Computed values

Crystal & Space group & System & Functional & Result \\
\hline
Li4F3 & P4/mmm & - & r²SCAN & enthalpy of formation -2.60 eV/atom \\
ScSe3 & P2_1/m, No. 11 & (10-3) surface plane & r²SCAN+rVV10 & work function 5.78 eV \\